Computed values

Mn4/Ir(111), most stable three-dimensional or standing geometry | r2SCAN+rVV10 | smallest Mn-Mn separation within the cluster: 2.65 Å | shortest bond length to surface Ir: 2.50 Å | net Bader charge of the cluster: 1.95 e | net Hirshfeld spin moment of the cluster: 9.0 μB | cluster–substrate binding energy excluding the relaxation of the detached cluster (positive = bound): 9.81 eV
Ga-Zn-O in the amorphous phase (Ga:Zn at. ratio 2:1), O atom (bonded to 2 Ga and 1 Zn; 3.03 Å from the defect) at an O vacancy with one H 2.3 Å away (charge -1; as H on metal; the missing O was bonded to 2 Ga and 1 Zn; the metals nearest to the vacant site are Zn at 1.2 Å, Ga at 1.7 Å, Ga at 2.5 Å, Ga at 3.0 Å and Ga at 3.1 Å) | LAK on r2SCAN geometries (remark: such values missed their lab check; a learned potential made the glass; metals trap two of the electrons) | ¹⁷O quadrupolar coupling constant C_Q: 5.17 MHz
the reaction RhCl3* → RhCl2* + Cl* on Si-terminated MnP-type RhSi(011) (axes b < a < c) precovered with 7.6 CH3 per nm², 1.58 nm² cell | harmonic transition-state theory on r2SCAN+rVV10//rev-vdW-DF2 (remark: the same calculation in rev-vdW-DF2 missed its lab check on clean surfaces' barriers; the layer rearranges into a higher form than its reference, and a lower one may exist; the search may have missed a lower arrangement of the layer; may be too fast, as any rise to the separated fragments isn't counted) | base-10 logarithm of the forward reaction rate constant in s⁻¹ at 200 °C: 8.0 | base-10 logarithm of the forward reaction rate constant in s⁻¹ at 300 °C: 8.8 | base-10 logarithm of the forward reaction rate constant in s⁻¹ at 400 °C: 9.3 | common logarithm of the reaction probability per surface collision from the gas phase at 300 °C, layer blocking not included: 0.0
4H-CSi, As interstitial (As_i), 4H polytype, neutral, 1 unpaired electron, 1×10²⁰ defects/cm³, direction-averaged | HSE06 (partly with r2SCAN force constants) + T-matrix and Boltzmann transport (remark: the same calculation in r2SCAN missed its lab check; leaves out scattering by the defect's spin or reorientation; from a small supercell, whose images affect the defect strongly) | κ_lat at room temperature with defect-induced IFC changes alone (defect mass set to zero): 199 W/(m K)
monoclinic O2Zr (P21/c, No. 14), C on the O site (C_O), 4-fold Zr-coordinated O site, mean distance 2.21 Å, total magnetic moment 1 μB for q = +1 and 0 μB for q = 0, metastable configuration for q = +1 | HSE06 + one-dimensional multiphonon theory (remark: one charge is never the lowest (negative U); the host also self-traps holes; depends on where the coupling is taken; such values missed their lab check badly, and real capture can be far faster) | σ_p (direct multiphonon, 300 K, q = 0): 1.5e-23 cm² | σ_p (direct multiphonon, 150 K, q = 0): 1.7e-24 cm² | σ_p (direct multiphonon, 450 K, q = 0): 1.4e-22 cm² | hole capture coefficient C_p at room temperature by direct multiphonon capture, initial charge state 0: 9.7e-17 cm³/s | E_a of the hole-capture cross-section σ_p(T) around 300 K (initial charge state q = 0): 0.12 eV
In-Zn-O in the amorphous phase (In:Zn at. ratio 1:2), O atom (bonded to 2 In and 1 Zn; 3.77 Å from the defect) at an O vacancy with two H 4.3 Å away (charge 0; as two H on metals; the missing O was bonded to 4 In; the metals nearest to the vacant site are In at 2.2 Å, In at 2.7 Å, In at 2.7 Å, In at 2.9 Å and Zn at 3.0 Å) | DFT-r2SCAN (remark: not checked against measurements; a learned potential made the glass; includes a lasting rearrangement of the glass; with the core hole its sign may differ) | ΔE_B(O 1s, initial state) with respect to the pristine-film O average: -0.61 eV | change in the atom's initial-state O 1s binding energy on introducing the defect: -0.15 eV
bare Rh(111), band of the antisymmetric Rh-N stretch of N bonded to two C and two Rh (mixed with the skeletal bend at N bonded to two C and two Rh; one mode per cell) at the reacting site before the step NMe2* + H* → HNMe2 (earlier: HNMe2 dissociates at a bond to H), 1.0 nm² cell | rev-vdW-DF2 | mean internuclear distance r of the bonds taking part in the stretch: 2.091 Å
an O vacancy near the interface of Al2O3 on Ga-terminated GaAs(001), 0.1 Å into the amorphous Al2O3 from interface 2, the lower cation-terminated (001) face of GaAs against Al2O3, at a site bonded to 1 Al + 2 Ga | DFT-HSE06 (remark: one site in one model) | total spin magnetisation in charge state +1: 1 μB | smallest Al-Ga spacing across the vacancy for defect charge +1: 3.17 Å | largest Hirshfeld-projected spin on any one atom, an Ga atom, charge state +1: 0.27 μB
diamond cubic Si (Fd-3m, No. 227), substitutional Pt complexed with a F interstitial (Pt_Si–F_i), overall spin moment 1 μB when the defect charge is 0, 0 μB when it is -1, metastable arrangement when it is -1 | DD-r2SCAN (remark: such barriers missed their lab check, and real ones can be far lower) | E_b (Marcus), electron capture, q = 0: 0.00 eV | Marcus activation energy for hole capture by the defect in charge state -1: 1.37 eV
wurtzite GaN (P63mc), Fe on Ga's site next to Li on Ga's site, in its lowest form at each charge | DFT-r2SCAN (remark: not checked against measurements) | minimum principal component of the elastic dipole tensor, charge state -2, Fermi level at the valence band maximum (positive for expansion): 1.1 eV | median eigenvalue of P_ij for q = -2 and E_F = E_v (positive = lattice expansion): 1.6 eV | maximum eigenvalue of the elastic dipole tensor P_ij for q = -2 and E_F = E_VBM (positive = expansive): 5.2 eV
Aurivillius-phase Bi2O9SrTa2 (Cmc21, No. 36), C on the Sr site (C_Sr) | DFT-HSE06 | r_min(C–O), charge state q = +2: 1.26 Å | off-center displacement of C (charge state +2): 1.65 Å | r_min(C–O), charge state q = 0: 1.15 Å | off-center displacement of C (charge state 0): 0.65 Å
unsupported (0001) nanosheet of 6 cation layers taken from the wurtzite polymorph of ZnO (P6_3mc), 2×2 periodicity, ion pairs adsorbed at 1 per 36 Å², OH⁻ on the positive side and H⁺ on the negative side | r2SCAN+rVV10 (remark: not checked against measurements) | ratio of mid-film to bulk polar displacement along the bulk polar direction: 77 % | magnitude of the in-plane cation–anion polar displacement at the film center: 0.000 Å | relative cation–anion displacement at the centre of the film (positive for cations shifted towards the positive surface): 0.483 Å